* Fe<sub>3</sub>CoPdNi in P4mm: PET-OMat-S (machine-learned potential) volume 12.3 Å³/atom
* Bi<sub>2</sub>RuAlO<sub>6</sub> in R-3: PET-OMat-S (machine-learned potential) volume 11.9 Å³/atom
* GeSb2Se4 in I-4m2: MACE-MPA-0 (machine-learned potential) volume 26.5 Å³/atom
* TaWC<sub>2</sub> in P4/mmm, -1.2% biaxial strain in the (001) plane: SevenNet-l3i5 (machine-learned potential) volume 10.8 Å³/atom